With r²SCAN+rVV10//rev-vdW-DF2, we obtain for the reaction CH3C(CH)CH2* → CH3C(CH)CH* + H* on Al/Sc-terminated Al3Sc(111) (remark: the same calculation in rev-vdW-DF2 missed its lab check) a transition-state energy relative to the adsorbed reactant of 0.48 eV.